## carbon on oxygen's site with extra fluorine near the interface of amorphous SiO2 on amorphous InGaZnO4, model 2, 3.7 Å into the a-InGaZnO4 from interface 1
HSE06 hybrid DFT results
remark: one site in one model; one charge is only metastable; includes a wider rearrangement of the stack; an unsure charge correction; this method missed its lab check
+5/+4 CTL referenced to the VBM of amorphous InGaZnO4: 4.80 eV

## a Ga vacancy near the interface of amorphous Al2O3 on amorphous InGaZnO4, 2.2 Å into the amorphous InGaZnO4 from interface 1
HISS results
remark: one site in one model; includes a wider rearrangement of the stack; the same calculation in HSE06 missed its lab check
+3/+1 CTL referenced to the VBM of amorphous InGaZnO4: 1.51 eV
+1/0 CTL referenced to the VBM of amorphous InGaZnO4: 2.11 eV